Simulation summary

We ran r2SCAN+rVV10//rev-vdW-DF2 on Ru(cymene)(tmm) adsorbed on Ru(0001) precovered with 7.5 CO per nm² (1.59 nm² cell, cymene: p-cymene, tmm: trimethylenemethane) (remark: the same calculation in rev-vdW-DF2 missed its lab check on clean surfaces) and found that its adsorption energy, with more negative values meaning stronger binding is -2.24 eV and its coverage-induced change in adsorption energy from the clean surface (positive if weaker) is 0.04 eV.